formula	symmetry	system	theory	remark	result
amorphous oxide of In and Zn in the atomic ratio 5:1	-	O atom (bonded to 4 In; 3.61 Å from the defect) at interstitial H (charge -1; as a hydroxyl; nearest metals In at 2.4 Å, In at 2.7 Å, In at 2.8 Å, In at 2.8 Å and Zn at 3.2 Å)	HSE06 on r2SCAN geometries	such values missed their lab check; a learned potential made the glass; it may ionize in a larger cell; metals trap two of the electrons, and in HSE06 such forms are almost never as stable as charge +1; includes a lasting rearrangement of the glass	¹⁷O QCC (C_Q) -3.87 MHz
amorphous In-Ga oxide (In:Ga = 3:1)	-	O atom (bonded to 2 In and 1 Ga; to 3 In and 1 Ga without the defect; 3.95 Å from the defect) at interstitial H (charge -1; as a hydroxyl; nearest metals In at 2.5 Å, In at 2.6 Å, In at 2.8 Å, In at 3.0 Å and In at 3.3 Å)	r²SCAN	not checked against measurements; a learned potential made the glass; it may ionize in a larger cell; metals trap two of the electrons, and in HSE06 such forms are almost never as stable as charge +1; without the cell's charged background, about 0.2 eV higher per unit of positive charge; with the core hole its sign may differ	O 1s XPS binding energy shift (initial-state approximation) referenced to the mean of all O sites in the defect-free film -0.39 eV; O 1s binding energy shift in the initial-state approximation, relative to the same atom without the defect -0.58 eV
Si2CN4	Aea2, #41	Ar_i center	DD-RSH-CAM	-	minimum Ar–C interatomic distance in charge state 0 2.67 Å; minimum Ar–C interatomic distance in charge state -2 2.81 Å; minimum Ar–C interatomic distance in charge state -4 2.80 Å
amorphous In-Ga-Zn oxide (In:Ga:Zn = 4:2:3)	-	O atom (bonded to 1 In, 1 Ga and 1 Zn; 3.28 Å from the defect) at an O vacancy holding one H (charge -1; as H on metal; the missing O was bonded to 1 In, 1 Ga and 2 Zn; nearest metals Ga at 1.7 Å, Zn at 1.9 Å, Zn at 1.9 Å, In at 2.6 Å and Ga at 3.2 Å)	r²SCAN	such values missed their lab check; a learned potential made the glass; metals trap two of the electrons, and in HSE06 such forms are almost never as stable as charge +1	¹⁷O QCC (C_Q) 6.06 MHz; quadrupolar asymmetry parameter ηQ 0.21
amorphous phase of Hf2Si2O5N2	-	reaction Si-O + NH3 → Si-NH2 + H-O of one molecule with one Si-O bond, at one 1.61 Å bond picked for a low product, with the attacked Si bonded to 3 O and 1 N, and the leaving O to 1 Si and 1 Hf at an angle of 97° to the bond	transition-state theory on r2SCAN+rVV10	not checked against measurements; a learned potential made the glass; other bonds change too; may be several orders of magnitude too high; the search is unsure in glasses with a metal; the highest of 2 saddles; no tunnelling or back reaction	log₁₀ of the pseudo-first-order rate constant per bond in s⁻¹, in equilibrium with gas at 1 bar and 25 °C -13.8
hexagonal La2O3	P-3m1	Hf on La's site next to interstitial O, charge -1	r²SCAN	-	q_Bader(O) for one atom 1.0 Å from the defect center -1.31 e; mean Bader charge on 3 O atoms at 2.4 Å from the defect centre -1.37 e; mean Bader charge on 3 O atoms at 2.9 Å from the defect centre -1.39 e; mean Bader charge on 3 La atoms at 3.2 Å from the defect centre 2.11 e; q_Bader(O) for one atom 3.2 Å from the defect center -1.39 e; q_Bader(O) for one atom 3.4 Å from the defect center -1.33 e
a single Cl adatom on Mo(100)	-	-	GGA-PBEsol	-	adatom–Mo bond length (shortest) at the lowest-barrier diffusion transition state 2.48 Å; zTS − z_top(clean) for the lowest-barrier hop 1.86 Å; q_Bader(TS), lowest-barrier hop -0.63 e; magnitude of the adatom's Hirshfeld spin moment at the transition state of the lowest-barrier hop 0.00 μ_B
the reaction ZrCp2* + H* → Zr(Cp)* + CpH* on Al-terminated D023-ZrAl3(110)	-	-	harmonic transition-state theory on rev-vdW-DF2	this method missed its lab check on barriers; the path may rise further; only an estimate, as no saddle converged	log₁₀(k1/s⁻¹), forward step, per site with θ = 1 for each adsorbed reactant, T = 200 °C -1.5; log₁₀(k1/s⁻¹), forward step, per site with θ = 1 for each adsorbed reactant, T = 300 °C 1.0; log₁₀(k1/s⁻¹), forward step, per site with θ = 1 for each adsorbed reactant, T = 400 °C 2.7; log10 of the reverse rate constant in s⁻¹ at 300 °C, per site at unit coverages 0.3
bare MgO(100)	-	one impact of a neutral 15 eV Ar atom, incident along the normal, aimed at a point 0.1 Å from the highest atom, which is O, on a line that passes 0.09 Å from O at the top and 0.10 Å from Mg 2.1 Å below the top, slab at 0 K, at the moment of the greatest force on the projectile	r2SCAN molecular dynamics	the total energy wasn't well conserved; one trajectory, not a mean	E_kin of the projectile 6.26 eV
bare W(110)	-	C atom (bonded to 3 H and Pt, and to W of the surface) of intact adsorbed Pt(MeCp)Me3, coverage 0.88 per nm²	r2SCAN ΔSCF on r2SCAN+rVV10 geometries	its lab check passed, but had no case like this; partly dissociated, with a bond stretched by over 18%; at best metastable, as a reacted form is lower	C 1s binding energy (referenced to the Fermi level, calibrated to one measured line) 283.58 eV
Mo5Si3 thermal ALD with alternating MoOCl4 and Si2H6 pulses, MoOCl4 first, on Si-terminated Mo5Si3(110)	-	doses: 10 Pa for 2 s then 100 Pa for 10 s, with 5 s purges	a mean-field microkinetic model on r2SCAN+rVV10//rev-vdW-DF2 (worse than guessing on published processes)	this model missed its lab check; saturation is unsure, as dense layers rebuild the surface; no growth of Mo5Si3, with solid SiO2 favoured; that may be false, as this functional puts deposition too far uphill	net growth per cycle (GPC) of Mo at 100 °C 0.00 atoms/nm²; net growth per cycle (GPC) of Si at 100 °C 0.00 atoms/nm²; net growth per cycle (GPC) of Mo at 200 °C 0.00 atoms/nm²; net growth per cycle (GPC) of Si at 200 °C 0.00 atoms/nm²; net growth per cycle (GPC) of Mo at 300 °C 0.00 atoms/nm²; net growth per cycle (GPC) of Si at 300 °C 0.00 atoms/nm²
HfZrO4	Pc, #7	Sb_Hf center, polar orthorhombic phase, Hf and Zr in alternate (001) planes, charge 0, spin 1/2, about C1 symmetry, nucleus: Zr with 7 O at 2.05 to 2.31 Å, 3.6 Å from the atom with the most spin	r2SCAN on HSE06 geometries	this charge is never the stable one; the isotropic part lacks core polarization; in a test radical the isotropic part was over 25% off the all-electron value	b(⁹¹Zr) (axial hf coupling, A∥ = a + 2b) -0.27 MHz
single Cs atom on freestanding 1H-WS2 monolayer with two adjacent S vacancies in the top S layer	-	saddle-point geometry for through-sheet diffusion	r2SCAN+rVV10	-	height above the mid-plane of the sheet -0.96 Å; Bader charge of Cs 0.55 e; site-projected moment of Cs (Hirshfeld scheme) 0.05 μ_B; net spin magnetization 1 μ_B; minimum Cs–W distance 2.62 Å; minimum Cs–S distance 2.63 Å
α-quartz SiO2	P3221	B on Si's site next to interstitial Na, in its lowest form at each charge	HSE06	not checked against measurements	defect relaxation volume in charge state +1 at EF = E_VBM 6.2 Å3; relaxation volume ΔV_rel of the +1 charge state, Fermi energy at the conduction band edge 23.0 Å3
α-Al2O3(0001) (hydroxylated, bridging OH: 15.3 nm⁻²)	-	band of the antisymmetric C-H stretch of CH3 bonded to Al (10 modes per cell) at the reacting site after the step O-SiMe3* + Al2Me6 → O-Al2Me5* + SiMe4 (earlier: SiMe3(NMe2) binds at O-H and loses NMe2 as HNMe2), supercell cross-section 1.4 nm²	r2SCAN+rVV10	such values missed their lab check in r2SCAN+rVV10; the product may have lower forms	harmonic vibrational frequency of the band's lowest mode 3046 cm-1; harmonic frequency ω of the band's highest-frequency mode 3077 cm-1; harmonic IR band position for out-of-plane polarization 3054 cm-1; harmonic IR band position for light polarized parallel to the surface 3060 cm-1
freestanding (111) film of cubic-phase CeO2 (fluorite, space group Fm-3m) with a thickness of 6 cation layers	-	1×2 cell, bare, 2 Y on Ce sites and 1 O vacancy per 102 Å² cell, dopants in the middle layers	r2SCAN+rVV10	not checked against measurements	solution energy (taking up bixbyite Y2O3 and giving off fluorite CeO2) 0.361 eV per Y; size of the change in the vacuum-level discontinuity caused by doping 0.12 eV
arsenic vacancy with an added hydrogen atom near the interface of Al2O3 deposited on cation-terminated In0.5Ga0.5As(001)	-	d = 2.0 Å into In0.5Ga0.5As, measured from interface 1 (Al2O3 on the upper, cation-terminated (001) face of In0.5Ga0.5As)	r²SCAN	one site in one model; includes a wider rearrangement of the stack; the passivant doesn't stay bonded at the defect; its depth differs with its charge; not checked against measurements	E_bind of H (isolated-atom reference, positive = stable against loss of the atom), same charge +1 with and without the atom 1.86 eV
CoAl	Pm-3m, #221	compressive loading in the [111] direction, uniaxial stress state	r²SCAN	-	ρv² of the softest acoustic phonon as q → 0 (compressive strain ε = 12%) 77.6 GPa
surface dissociation step O2(ad) → 2 O(ad) on rhodium(111) with a pre-existing oxygen coverage of 9.9 atoms per nm²	-	cell cross-section 1.01 nm^2	rev-vdW-DF2	this method missed its lab check on clean surfaces' barriers; the layer rearranges into a higher form than its reference, and a lower one may exist; the search may have missed a lower arrangement of the layer	Ea of the reverse step, with the products adsorbed apart as the reference 2.23 eV
V2N	P-31m	Cr migration by the vacancy mechanism, on V's site, paired with a vacancy of V, rich limits set by the pure elements or spontaneous vacancies, ignoring other compounds	PBEsol on r2SCAN geometries	the same calculation in r2SCAN missed its lab check; diffusion in real samples may be far faster	activation energy of diffusion with equilibrium vacancies, V-rich 5.69 eV; activation energy of diffusion with equilibrium vacancies, N-rich 4.01 eV
Pt	Fm-3m, #225	Br at a vacancy trap site, vacancies in thermal equilibrium, Br2 partial pressure of 1 bar, neglecting compound formation	r2SCAN+rVV10 on rescaled r2SCAN geometries	not checked against measurements; run without spin, though r2SCAN would give the crystal moments	log₁₀ solubility of Br (Br/host atomic ratio) at 100 °C -40.4; log₁₀ solubility of Br (Br/host atomic ratio) at 400 °C -23.8; log₁₀ solubility of Br (Br/host atomic ratio) at 800 °C -16.1
gaseous Zr(MeCp)2	-	name: bis(methylcyclopentadienyl)zirconium	G0W0@ωB97X-D3(BJ)//ωB97X-D3(BJ)	not checked against measurements	IE of occupied level 13, numbered from the top with degenerate levels merged 14.4 eV; IE of occupied level 14, numbered from the top with degenerate levels merged 14.4 eV; IE of occupied level 15, numbered from the top with degenerate levels merged 16.5 eV; IE of occupied level 16, numbered from the top with degenerate levels merged 17.4 eV; IE of occupied level 17, numbered from the top with degenerate levels merged 17.8 eV; IE of occupied level 18, numbered from the top with degenerate levels merged 21.1 eV
substrate-free HfO2 film 6 cation layers thick, cut parallel to the (100) plane of the cubic Fm-3m crystal	-	after adsorption of 2 H2O per 25 Å² on each of the two surfaces	HSE06 on r2SCAN+rVV10 geometries	not checked against measurements; the lowest empty level may be a vacuum state; the film left that phase as it relaxed, and what it became depends on the search; sensitive to the arrangement of H; the k-mesh can miss a band edge	EA (higher-vacuum-level surface) 1.84 eV; electron affinity χ at the face with the lower vacuum level 0.57 eV; computed energy gap (counting any surface states) 5.54 eV
antipolar orthorhombic (Pbca) ZrO2 with uncompensated vacancies on 3.12% of the O sites	-	clamped to the polar phase's (001) plane at -2% biaxial strain, in its own lowest orientation, Zr32O62 cell	GGA-PBEsol	not checked against measurements	film energy relative to the polar orthorhombic phase (Pca2_1) film -38.7 meV per formula unit
HfSiO4-covered Si(001)	-	O atom (bonded to 1 Si at 1.62 Å and 2 Hf at 2.21 to 2.30 Å; 2.2 Å from the defect's centre; 5.3 Å into the amorphous HfSiO4 from the interface) at an O vacancy (charge 0; 5.7 Å into the amorphous HfSiO4 from the interface) in a stack	HSE06 ΔSCF	atoms' shifts narrowly missed their lab check; one small model of the interface	core-level shift (CLS) of O 1s from its mean binding energy inside the pristine (defect-free) amorphous HfSiO4 -0.57 eV
amorphous oxide of In and Ga in the atomic ratio 1:1	-	O atom (bonded to 3 In and 1 Ga; 2.46 Å from the defect) at an O vacancy holding one H (charge -1; as H on metal; the missing O was bonded to 1 In and 2 Ga; nearest metals Ga at 1.6 Å, Ga at 1.6 Å, In at 2.3 Å, In at 3.4 Å and Ga at 3.6 Å)	r²SCAN	not checked against measurements; a learned potential made the glass; metals trap two of the electrons, and in HSE06 such forms are almost never as stable as charge +1; without the cell's charged background, about 0.2 eV higher per unit of positive charge; with the core hole its sign may differ	O 1s XPS binding energy shift (initial-state approximation) referenced to the mean of all O sites in the defect-free film -0.20 eV; O 1s binding energy shift in the initial-state approximation, relative to the same atom without the defect -0.39 eV
surface reaction SiH3N(CH3)2* → N(CH3)2* + SiH3* on CoSi(100) (Co/Si termination) precovered with 0.6 iPr-dad/nm²	-	1.56 nm² cell, iPr-dad: 1,4-diisopropyl-1,4-diazabutadiene	rev-vdW-DF2	this method missed its lab check on clean surfaces' barriers; it may split as it lands; only an estimate, as no saddle converged	Ea from the adsorbed reactant 1.13 eV
alpha-quartz GeO2	-	Fe_i center	r²SCAN	a lower state may be missing	unpaired-electron count n_unp at a net charge of +3 5; unpaired-electron count n_unp at a net charge of +2 4; unpaired-electron count n_unp at a net charge of +1 3; m_loc(Fe), q = +3, PAW-sphere projection 4.11 μ_B; m_loc(Fe), q = +2, PAW-sphere projection 3.63 μ_B; m_loc(Fe), q = +1, PAW-sphere projection 3.21 μ_B
reaction Ni(EtCp)2* → Ni(cyclo[C(CHCH3)CHCHCHCH])(EtCp)* + H* on Al/Ni-terminated NiAl(110) precovered with 7.3 CH3 per nm²	-	cell cross-section 1.64 nm^2	harmonic transition-state theory on rev-vdW-DF2	this method missed its lab check on clean surfaces' barriers; may be too fast, as any rise to the separated fragments isn't counted	log10 k_fwd (s⁻¹) at 200 °C 2.4; log10 k_fwd (s⁻¹) at 300 °C 4.2; log10 k_fwd (s⁻¹) at 400 °C 5.5; log10(sr) at 300 °C, with sr the reactive sticking coefficient without blocking by the layer -8.5
a-InGaZnO (In:Ga:Zn = 10:1:1)	-	In atom (bonded to 5 O; to 6 O without the defect; 2.53 Å from the defect) at an O vacancy (charge +2; the missing O was bonded to 4 In; nearest metals In at 2.3 Å, In at 2.5 Å, In at 2.5 Å, In at 3.1 Å and In at 3.6 Å)	HSE06 on r2SCAN geometries	such values missed their lab check, which had only other elements; a learned potential made the glass; the sign means little, as η is near 1	C_Q (e²qQ/h) of ¹¹⁵In -214 MHz
amorphous oxide of Ga and Zn in the atomic ratio 1:1	-	Zn atom (bonded to 4 O; 3.72 Å from the defect) at an O vacancy holding two H (charge 0; as two H on metals; the missing O was bonded to 2 Ga and 1 Zn; nearest metals Ga at 1.8 Å, Ga at 2.1 Å, Zn at 2.1 Å, Ga at 3.5 Å and Zn at 3.7 Å)	LAK on r2SCAN geometries	such values missed their lab check; a learned potential made the glass	C_Q (e²qQ/h) of ⁶⁷Zn 26.4 MHz
bare silicon (100) with p(2×2) dimer buckling	-	one impact of a neutral 25 eV F atom, 0 K slab, normal-incidence trajectory whose line lies 1.79 Å from one Si at the top and 0.84 Å from another Si 1.4 Å under the top	r2SCAN+rVV10 on r2SCAN geometries	not checked against measurements; not converged with the k-mesh; one trajectory, not a mean	energy of the relaxed slab containing the F, plus the ejecta at rest, minus that of the untouched slab and the free projectile -1.71 eV